DFT results

compound & symmetry & functional & remark & formation energy [eV per atom] \\
\hline
MoSSe$_{3}$Ti & Pm, No. 6 & MACE-MPA-0 (machine-learned potential) & doubtful: it includes the strain energy of another functional's geometry & -0.83 \\
O$_{6}$TiY$_{3}$ & R3, No. 146 & DFT (r2SCAN) & - & -3.62 \\
Co$_{4}$CuPd & Cm, No. 8 & DFT (r2SCAN) & doubtful: it includes the strain energy of another functional's geometry & 0.09 \\
GeSeTe & Immm, No. 71 & HSE06+D3(BJ) & - & -0.10 \\